DFT results

| Compound | Symmetry | Functional | Net moment [μB per atom] |
|---|---|---|---|
| H1 Se1 Y1 | P-6m2, No. 187 | r²SCAN+D4 | 0.00 |
| Bi2 Si1 Te4 | R-3m, No. 166 | r²SCAN+rVV10 | 0.00 |
| O3 Te1 Zn1 | P63, No. 173 | r2SCAN meta-GGA | 0.00 |
| Li3MgPt2Ge2 | R3m | r2SCAN meta-GGA | 0.00 |
| O3 Rb2 Zr1 | Cmcm, No. 63 | r²SCAN+rVV10 | 0.00 |
| K2 O3 Sb1 Tl1 | R3, No. 146 | r²SCAN+rVV10 | 0.00 |
| Ba1 Hg2 Tl2 | P4/nmm, No. 129 | DFT (PBEsol) | 0.00 |
| Bi2 K1 Na1 | P4/mmm, No. 123 | r²SCAN+rVV10 | 0.00 |
| SiHCl | P21/m | rev-vdW-DF2 | 0.00 |
| Br1 H1 O1 Pb1 | R3m, No. 160 | r2SCAN meta-GGA | 0.00 |
| Ag1 Cu1 I2 | Pccm, No. 49 | optB86b-vdW | 0.00 |
| C1 Cl2 Zr2 | P-3m1, No. 164 | r²SCAN+rVV10 | 0.00 |